Q: What does DFT (r2SCAN) give for Sc<sub>4</sub>Au<sub>3</sub>Sn (R-3m)?
A: The N(E<sub>F</sub>) is 0.48 per eV per atom.

Q: What does DFT (r2SCAN) give for B6O (R-3m)?
A: The principal component of the electric field gradient at the oxygen site is -14.5 ×10²¹ V/m², the O-site field-gradient asymmetry parameter is 0.00, the O quadrupolar coupling magnitude is 9.00 MHz and the highest pure quadrupole resonance frequency of oxygen is 2.70 MHz.